Computed values

crystal, space group, system, method, remark, result
hexagonal BaCu, #194, spin-orbit: if heavy, "phonons alone in r²SCAN, at 300 K", -, "phonon-limited resistivity at 300 K 32.09 μΩ cm; mean free path of electrons at 300 K in r2SCAN, with any correction for spin-orbit coupling 11.1 nm"
NaCl-type tin monophosphide, -, (210) facet, GGA-PBEsol, -, work function 4.44 eV
cubic Sc2IrZn, #225, -, r2SCAN meta-GGA, -, resistivity at 300 K of a square wire 8 nm wide in r2SCAN 28.3 μΩ cm
tetragonal LaRu2Sn2, #129, (103) facet, r2SCAN meta-GGA, -, surface energy 1.21 J/m²
tetragonal GaSbO4 (gallium antimonate), #113, "carriers: electrons, level: amset-hse06, length: 16, thickness: 5, oxide: 1, gates: 2, supply: 0.7, off: -8", HSE06 hybrid DFT, -, subthreshold swing of the n-type transistor 66 mV per decade; drain-induced barrier lowering of the n-type transistor 36 mV/V; mobility of electrons along the channel 311 cm²/(V s); rate at which polar phonons scatter the channel's electrons 22.7 per ps
orthorhombic Mg3CdSb8, #21, temperature: 300, Boltzmann equation in r²SCAN+rVV10, -, "mean lattice thermal conductivity at 300 K by the Boltzmann equation in r2SCAN 2.11 W/(m K); lattice thermal conductivity in its worst direction at 300 K by the Boltzmann equation in r2SCAN 1.59 W/(m K); ratio of the best direction's lattice thermal conductivity to the worst's at 300 K by the Boltzmann equation in r2SCAN 1.65; mean width of the phonons, as a share of their frequency, at 300 K by the Boltzmann equation in r2SCAN 1.33 %; share of the lattice thermal conductivity that is tunnelling between modes at 300 K by the Boltzmann equation in r2SCAN 3.54 %"
monoclinic Tl2Pb3O4, #15, -, HSE06 with spin-orbit coupling, -, excess of the least direct gap over the band gap by HSE06 with spin-orbit coupling 0.05 eV; narrowing of HSE06's band gap by spin-orbit coupling 0.07 eV
orthorhombic TaPtAl, #63, -, HSE06 hybrid DFT, -, density 14.42 g/cm³; energy above competing phases 82 meV/atom
K3BaPr4CuSeS8, Pmm2, -, "an independent-particle absorption spectrum (r²SCAN+rVV10, shifted to HSE06's gap)", 4f levels left out, computed height of the onset of absorption above the band gap 0.92 eV; birefringence at 589 nm 0.196; refractive index at 589 nm 2.32
triclinic CsScBr4, #2, -, HSE06 hybrid DFT, -, net moment 0.00 μB per atom
trigonal Rb6In23Sb17, #143, -, r²SCAN+rVV10, -, density 5.32 g/cm³; energy above competing phases 40 meV/atom; cohesive energy 2.73 eV/atom
tetragonal Pd2Cu5Be5, #129, -, r2SCAN meta-GGA, -, energy of formation -0.23 eV per atom